Simulation summary

HSE06 predicts that a neutral Br-on-Cl antisite in a sheet of Ti2N2ClBr (24-atom cell) (remark: doubtful) has an electron affinity of 5.28 eV. HSE06@PBE gives a sheet of Mg3ICl5 [P31m] (1 layer) an electron affinity of 1.77 eV. LDA predicts that the (110) facet of cubic boron arsenide [F-43m] (15.2 Å film) has an electron affinity of 5.11 eV. revPBE+D3(BJ) gives the (10-10) surface of 4H-SiC [P63mc] (8.0 Å film, hydrogen-capped) an electron affinity of 2.17 eV. HSE06 gives the (10-10) facet of In6PN5 [P31m] (5.5 Å film) an electron affinity of 4.03 eV. WC predicts that the (11-20) surface of SnSi2Ge3 [P3m1] (4.1 Å film, hydrogen-capped) has an electron affinity of 2.86 eV. PBE predicts that the (110) surface of AlSb [F-43m] (13.2 Å film) has an electron affinity of 4.10 eV. In the lab, it shows an electron affinity of 3.6 eV (single crystal, (110) face, 300 K). MS2 predicts that an atomically thin sheet of phosphorus (P) has an electron affinity of 4.15 eV. PBEsol predicts that the (11-20) surface of SnGeSi [P3m1] (4.2 Å film, hydrogen-capped) has an electron affinity of 3.13 eV. HSE06 gives the (001) surface of rock-salt LiCl [Fm-3m] (10.3 Å film) an electron affinity of 1.04 eV. HSE06@PBE predicts that the (110) facet of tantalum pentoxide (Ta2O5) [Cmmm] (7.3 Å film) has an electron affinity of 3.12 eV. In experiments on Ta2O5 (phase not stated), the electron affinity is 3.3 eV. PBE predicts that an atomically thin sheet of BiSbTe3 has an electron affinity of 4.26 eV. HSE06@PBE predicts that an atomically thin sheet of portlandite CaH2O2 (3 layers) has an electron affinity of 0.87 eV. PBE predicts that the (111) facet of diamond-cubic germanium (6.7 Å film, hydrogen-capped) has an electron affinity of 4.08 eV. PBE gives the (11-20) facet of silver aluminum telluride (AgAlTe2) [R-3m] (8.2 Å film) an electron affinity of 3.40 eV. HSE06 predicts that the (11-20) facet of ordered Cd0.5Hg0.5S0.5Te0.5 [P3m1] (8.9 Å film) has an electron affinity of 4.26 eV. LDA predicts that the (010) facet of Ge2N2O [Cmc21] (8.7 Å film) has an electron affinity of 5.08 eV. LDA gives the (110) facet of zinc-blende tin carbide (9.0 Å film, hydrogen-capped) an electron affinity of 2.91 eV. PBE gives the (11-20) facet of In2AlP2As [P3m1] (4.2 Å film) an electron affinity of 3.61 eV. LDA gives an atomically thin sheet of Sb3InGa2Se6Te3 (remark: doubtful) an electron affinity of 4.51 eV. r2SCAN+D3(BJ) predicts that an atomically thin sheet of lead tetrafluoride (PbF4) [I4/mmm] (3 layers) has an electron affinity of 8.27 eV. LDA predicts that the (100) facet of potassium lanthanum titanium oxide KLaTi2O6 [I-42m] (5.5 Å film) has an electron affinity of 2.28 eV. HSE06@PBE predicts that the (11-20) facet of magnesium beryllium oxide MgBe3O4 [P3m1] (7.2 Å film) has an electron affinity of 1.80 eV. PBE predicts that the (11-20) facet of yttrium scandium aluminum nitride YScAlN3 [P3m1] (9.5 Å film) has an electron affinity of 2.16 eV. r2SCAN predicts that the (11-20) facet of ordered In0.6Ga0.4P0.4As0.6 [R3m] (4.1 Å film) has an electron affinity of 3.55 eV. PBE gives the (100) facet of magnesium zinc oxide Mg5ZnO6 [C2/m] (6.3 Å film) an electron affinity of 2.09 eV. HSE06 predicts that the (001) facet of Li4NF [I41/a] (7.4 Å film) has an electron affinity of 1.39 eV. revPBE gives the (11-20) facet of ordered ZnS0.5Te0.5 [P3m1] (4.0 Å film) an electron affinity of 2.57 eV. PBEsol predicts that the (010) facet of indium gallium aluminum arsenide InGaAlAs3 [Cm] (4.1 Å film) has an electron affinity of 3.70 eV. LDA predicts that a sheet of SnHfO3 [R-3] (2 layers) has an electron affinity of 2.76 eV. HSE06 predicts that an atomically thin sheet of Si3H has an electron affinity of 3.42 eV. r2SCAN gives the (010) facet of ordered In0.75Ga0.25As0.5Sb0.5 [Cm] (8.8 Å film) an electron affinity of 3.89 eV.